Simulation summary

RPBE on rescaled rev-vdW-DF2 geometries predicts that Ga in place of one Ru atom in the top plane of the stepped Ru(10-15) surface (remark: the same calculation in rev-vdW-DF2 missed its lab check on pure metals) has an E_form(Ga_Ru) with respect to GaH3(g) − 3/2 H2(g) and solid Ru of -2.93 eV and a ΔE_seg (this site minus the equivalent site at 3.9 Å depth) of -1.67 eV.
PBE0-D3(BJ)//ωB97X-D3(BJ) gives the initial complex formed between PtCl2(CO)2 and HCOOH in the gas phase before protolytic cleavage to Pt(HCOO)Cl(CO)2 and HCl (multiplicity = 1) (remark: not checked against measurements) an enthalpy relative to the separated reactants at 298 K of -36.1 kJ mol⁻¹.
DD-RSH-CAM predicts that interstitial Mo (Mo(i)) in AlAs has a r_min(Mo–Al), charge state q = +3 of 2.69 Å, a r_min(Mo–Al), charge state q = +2 of 2.56 Å, a r_min(Mo–Al), charge state q = +1 of 2.54 Å and a r_min(Mo–Al), charge state q = 0 of 2.52 Å.
PBEsol on r²SCAN geometries gives the extrinsic (extra-plane) stacking fault on (0001) in Ti in #194 (remark: not checked against measurements) a planar fault energy of 441 mJ/m².
DFT (r2SCAN) predicts that H_i in a-Ga-Zn-O (Ga:Zn = 5:1) (charge -1 (hydroxyl), O–Ga bond lengths 1.92 and 2.17 Å, H to next O 1.9 Å) (remark: a learned potential made the glass; this method's wavenumbers just missed their lab check) has a harmonic O-H stretching frequency of 3633 cm-1, a R_O-H of 0.970 Å and a net Bader charge of H of 0.59 e.
transition-state theory on r²SCAN+rVV10 predicts that the reaction MoCl5 → MoCl4* + Cl* at a full inhibitor layer of trimethoxy(propyl)silane (bound by Si(nPr)(OMe)3 → SiC5H13O2* + CH3O*; 1.3 per nm²), less one molecule per cell, on bare (001) face of TiSi2 in the C54 structure (Strukturbericht notation) (at a gas pressure of 10 Pa, in a 1.57 nm² simulation cell) (remark: not checked against measurements; from a constrained structure, not a true saddle; the slab has a lower form; with estimated vibrations) has an Arrhenius activation energy for reaction from the adsorbed state (400 °C) of 0.17 eV, a log10 of the frequency factor for reaction of the adsorbed molecule in s⁻¹ at 400 °C of 13.2, a log10 k_fwd (k_fwd in s⁻¹, adsorbed reactant) at 400 °C of 11.9, a log10(k_rev/s⁻¹) at 400 °C of 9.5 and a log10 of the one-way (forward) rate per site in s⁻¹ at 400 °C, with no reverse reaction of 4.1.
hybrid DFT (HSE06) predicts that wurtzite AlN with Sc on 41.7% of the cation sites, with the dopants confined to every second basal plane (stress-free, Al28Sc20N48 cell) (remark: the same calculation in r2SCAN+rVV10 missed its lab check) has a thickness-mode electromechanical coupling coefficient kt² of 15.0 %.
r²SCAN + Boltzmann transport with a constant mean free path gives Lu5In3 in #193 (r2SCAN-optimized geometry) (remark: this method missed its lab check; a lower, magnetic state may exist; a component's sign depends on the scattering that is assumed; the bands' parts of the mean Hall coefficient nearly cancel, so unequal scattering could change even its sign) a weak-field ordinary Hall coefficient at 295 K with the magnetic field along the a axis of 4.43 ×10⁻¹⁰ m³/C, a weak-field ordinary Hall constant at 295 K for a c-axis field (positive if hole-like) of -0.656 ×10⁻¹⁰ m³/C and a low-field ordinary Hall constant at 295 K, averaged over field directions (positive if hole-like) of 2.74 ×10⁻¹⁰ m³/C.